[PBEsol on r²SCAN geometries] moly disilicide (space group I4/mmm), nickel diffusion via vacancies, on Si's site, paired with a vacancy of Si (remark: not checked against measurements; activation energies built on it missed their lab check): activation energy for migration within the (001) plane = 0.30 eV, upper bound on the 3D migration barrier = 2.12 eV, energy of the highest solute–vacancy exchange transition state above the lowest-energy solute–vacancy pair = 0.18 eV
[DFT-PBEsol] Al3Ti(001) surface Al vacancy (D022, Al-terminated), ideal cut, lowest-energy termination (remark: the same calculation in r2SCAN missed its lab check on pure metals' adatoms): Em = 0.24 eV, sum of formation and migration energies for diffusion, stoichiometric composition at 300 °C = 0.96 eV
[DFT-r2SCAN] the Ti adatom on Si/Ti-terminated FeB-type TiSi(001), ideal cut, lowest-energy termination (remark: this method missed its lab check on pure metals' adatoms; its lowest form is Ti on Si's site plus Si adatom; a lower path may exist; may include the magnetism of the slab's underside; uses lower magnetic states in which it wasn't relaxed; this ideal face wouldn't be stable in equilibrium): migration energy Em for motion across [010] = 2.34 eV, activation energy Q for diffusion transverse to [010], formation plus migration, at exact stoichiometry and 300 °C = 3.84 eV, ΔE_mig (⊥ [010], relative to lowest metastable state on path) = 2.14 eV
[DFT-r2SCAN] zinc-blende Si0.5Ge0.5 (space group F-43m), silver hopping between interstitial positions, an ordered alloy, path: the lowest for long-range travel, charge +1 (remark: not checked against measurements): diffusion barrier = 0.39 eV, migration volume ΔVm = ∂Em/∂P = 3.4 Å^3, biaxial strain sensitivity of the activation energy for migration, (001) plane, tension positive = -23 meV/%, (∂Em/∂ε)_min over orientations, uniaxial stress along [110], tension positive = -28 meV/%, highest change in migration barrier per unit tensile strain over all orientations, uniaxial stress along [110] = 6 meV/%
[RPBE on r²SCAN geometries] cobalt disilicide (space group Fm-3m), copper diffusion via vacancies, on Co's site, paired with a vacancy of Co (remark: not checked against measurements; an upper bound; activation energies built on it missed their lab check): barrier to long-range 3D migration = 2.43 eV, energy of the highest solute–vacancy exchange transition state above the lowest-energy solute–vacancy pair = 1.09 eV
[DFT-r2SCAN] diffusion of the interstitial H in bulk diamond-cubic Si, charge +1 (remark: not checked against measurements; no finite-size charge correction): migration barrier Em = 0.48 eV
[optB86b-vdW on r²SCAN geometries] tungsten silicide (space group I4/mmm), nickel diffusion via vacancies, on W's site, paired with a vacancy of W (remark: not checked against measurements; an upper bound; activation energies built on it missed their lab check): activation energy for migration within the (001) plane = 6.36 eV, upper bound on the 3D migration barrier = 6.76 eV, energy of the highest solute–vacancy exchange transition state above the lowest-energy solute–vacancy pair = 2.68 eV
[DFT-r2SCAN] iridium monosilicide (space group Pnma), V_Ir-V_Si divacancy (remark: this method missed its lab check on diffusion in compounds; the perfect crystal would probably distort at 0 K; a lower path may exist; the crystal distorts easily, so it may depend on the cell): energy barrier for migration in the a direction, Em = 1.92 eV, Em (∥ a) from the lowest metastable minimum on the path = 1.44 eV, Em along b = 1.47 eV, b-direction migration barrier Em (reference: lowest metastable intermediate on the path) = 1.15 eV, migration barrier along c = 1.92 eV, migration barrier along the c axis relative to the lowest metastable state on the path = 1.44 eV
[DFT-PBEsol] Ru adatom on the Ru/Si-terminated (110) surface of CsCl-type RuSi, ideal cut (remark: the same calculation in r2SCAN missed its lab check on pure metals' adatoms; its lowest form is Ru on Si's site plus Si adatom; uses lower magnetic states in which it wasn't relaxed): migration energy along [001] = 1.15 eV, Q∥ (E_f + Em) for diffusion parallel to [001], stoichiometric crystal at 300 °C = 4.12 eV, migration barrier along [001] relative to the lowest metastable state on the path = 0.82 eV, migration energy Em for motion across [001] = 1.52 eV, activation energy Q for diffusion transverse to [001], formation plus migration, at exact stoichiometry and 300 °C = 4.50 eV, ΔE_mig (⊥ [001], relative to lowest metastable state on path) = 1.20 eV
[DFT-PBEsol] NiAl (space group Pm-3m), Ni vacancy (remark: the same calculation in r2SCAN missed its lab check on diffusion in compounds): diffusion barrier = 2.67 eV, diffusion activation energy Q, E_f + Em, stoichiometric composition at 300 °C = 3.34 eV
[DFT-PBEsol] isolated Al adatom on tetragonal D0_22 Al3Nb(103) with Al termination, ideal cut, lowest-energy termination (remark: the same calculation in r2SCAN missed its lab check on pure metals' adatoms; uses lower magnetic states in which it wasn't relaxed; this ideal face wouldn't be stable in equilibrium): migration energy along [010] = 0.84 eV, migration energy Em for motion across [010] = 0.94 eV
[DFT-r2SCAN] zirconium (space group P63/mmc), nickel diffusion via vacancies, on Zr's site, paired with a vacancy of Zr (remark: not checked against measurements): activation energy for migration within the (001) plane = 0.79 eV, upper bound on the 3D migration barrier = 0.84 eV, energy of the highest solute–vacancy exchange transition state above the lowest-energy solute–vacancy pair = 0.79 eV, solute–vacancy binding energy (positive = attractive) = 0.21 eV
[DFT-HSE06] zinc-blende InP (space group F-43m), B migration by the interstitial mechanism, path: the lowest for long-range travel, charge +1: diffusion barrier = 0.90 eV
[DFT-r2SCAN] iridium(IV) oxide (space group P42/mnm), aluminum diffusion via vacancies, on Ir's site, paired with a vacancy of Ir (remark: not checked against measurements; activation energies built on it missed their lab check): migration energy along [001] = 4.80 eV, upper bound on the 3D migration barrier = 4.93 eV
[RPBE] α-titanium, fluorine hopping between interstitial positions, path: the lowest for long-range travel: diffusion barrier = 1.20 eV
[DFT-PBEsol] ordered Hf0.5Zr0.5O2 (space group Pc), manganese hopping between interstitial positions, an ordered alloy, path: the lowest for long-range travel along one line, charge 0 (remark: a change of spin could lower the barrier; not checked against measurements): diffusion barrier = 2.72 eV
[DFT-r2SCAN] Al adatom on Al-terminated D019 Al3Y(10-11), ideal cut, lowest-energy termination (remark: this method missed its lab check on pure metals' adatoms; this ideal face wouldn't be stable in equilibrium): migration energy along [010] = 0.85 eV, migration energy Em for motion across [010] = 0.85 eV
[DFT-PBEsol] single vacancy at the (311) surface of face-centered cubic iridium, in a larger cell of 165 sites, ideal cut (remark: the same calculation in r2SCAN missed its lab check on pure metals' adatoms): migration energy along [0-11] = 1.70 eV, migration energy Em for motion across [0-11] = 1.95 eV
[RPBE] the Al vacancy on Al/Cu-terminated C2/m CuAl(20-1), top atoms shifted to the lowest form found in the cut's own cell, cell with β = 125° (remark: the same calculation in r2SCAN missed its lab check on pure metals' adatoms; its lowest form is Cu vacancy plus Cu on Al's site; this form of the face wouldn't be stable in equilibrium): migration energy along [0-10] = 0.50 eV, Q∥ (E_f + Em) for diffusion parallel to [0-10], stoichiometric crystal at 300 °C = 0.84 eV, migration barrier along [0-10] relative to the lowest metastable state on the path = 0.46 eV, migration energy Em for motion across [0-10] = 0.99 eV, activation energy Q for diffusion transverse to [0-10], formation plus migration, at exact stoichiometry and 300 °C = 1.32 eV, E_saddle (⊥ [0-10], relative to the unreconstructed defect) = 0.95 eV
[DFT-r2SCAN] divanadium nitride (space group P-31m), cobalt hopping between interstitial positions (remark: not checked against measurements): activation energy for migration within the (001) plane = 1.77 eV, barrier to long-range 3D migration = 2.10 eV, formation energy of the highest transition state for Co migration, referenced to bulk Co = 5.32 eV
[HSE06 on r²SCAN geometries] dititanium nitride (space group P42/mnm), molybdenum diffusion via vacancies, on Ti's site, paired with a vacancy of Ti (remark: not checked against measurements; a hybrid on so coarse a k-mesh is unreliable in a metal; activation energies built on it missed their lab check): barrier to long-range 3D migration = 3.34 eV, energy of the highest solute–vacancy exchange transition state above the lowest-energy solute–vacancy pair = 3.34 eV
[DFT-r2SCAN] hafnium(III) nitride (space group Fm-3m), zinc diffusion via vacancies, on N's site, paired with a vacancy of N (remark: not checked against measurements; activation energies built on it missed their lab check): barrier to long-range 3D migration = 3.46 eV, energy of the highest solute–vacancy exchange transition state above the lowest-energy solute–vacancy pair = 3.46 eV
[DFT-r2SCAN] diffusion of the Co self-interstitial along the coincidence interface of B20 CoSi(001) with Ti-terminated TiN(111), matched at 6:15 surface cells, rotated by 0°, TiN strained by 1.5% and -2.4% (remark: this method missed its lab check; an idealized interface; the defect's lowest form includes an antisite, and might come apart; the host has moments that may be an artifact; not relaxed in its magnetic state; the interface was relaxed in a higher electronic state): migration energy along [100] = 1.89 eV, migration energy along [010] = 1.89 eV, excess migration barrier over bulk for the easiest direction = 0.49 eV, migration barrier in the easiest direction minus the bulk's, plus the segregation energy = -2.68 eV
[optB86b-vdW on r²SCAN geometries] elemental tantalum (space group Im-3m), tantalum vacancy diffusion, self-diffusion (remark: not checked against measurements): barrier to long-range 3D migration = 0.79 eV